HSE03 gives HfZrTiGeO<sub>8</sub> (Pmmm) (remark: doubtful: it includes the strain energy of another functional's geometry) an energy of mixing from Hf2TiGeO8 and Zr2TiGeO8 in the Pmmm structure of 0.073 meV/atom.